When Sn_In defect near the interface between amorphous HfO2 and the amorphous In2O3 beneath it (0.3 Å into the a-In2O3 from interface 1) is calculated with HSE06 (remark: one site in one model; shallow levels aren't counted), the only stable charge state within the gap of amorphous In2O3 is 1 e.